Simulation summary

* Nb-Rh compound NbRh3 (P6_3/mmc): r2SCAN meta-GGA (remark: not checked against measurements) Sharvin conductance per unit area through the (0001) plane 0.809 ×10¹⁵ S/m², Sharvin conductance per unit area through the (10-10) plane 0.739 ×10¹⁵ S/m², Sharvin conductance per unit area through the (11-20) plane 0.735 ×10¹⁵ S/m², Sharvin conductance per unit area through the (10-11) plane 0.862 ×10¹⁵ S/m², ⟨G/A⟩ in the ballistic limit, averaged over all plane normals 0.814 ×10¹⁵ S/m²
* tetragonal germanium(IV) oxide, substitutional N on the O site next to the H interstitial, charge +1, spin 1/2, about Cs symmetry, nucleus: Ge with 5 O at 1.87 to 1.89 Å and 1 N at 1.95 Å, 1.95 Å from the atom with the most spin: DD-PBE0 on HSE06 geometries germanium-73 quadrupole coupling constant (QCC) -14.5 MHz, spin-up minus spin-down electron count in the atom's Voronoi cell -0.007 electrons
* aqueous reaction between the F⁻ anion and Si(OH)3-CH2CH2SiH3 (a cluster analogue of SiC or SiCO) that breaks the Si–C linkage, with 3 extra explicit water molecules and 1 M etchant, via an associative route: ωB97M-V/C-PCM//B3LYP-D4 (remark: this method missed its lab check; the change with temperature is unreliable) log10 of the Eyring rate constant per bond (s⁻¹) at 80 °C and 1 M etchant -12.8
* reaction PtCl(CO)2(g) → PtCl(CO)(g) + CO(g): r²SCAN-D4//ωB97X-D3(BJ) (remark: not checked against measurements) ΔE_diss(0 K) 1.42 eV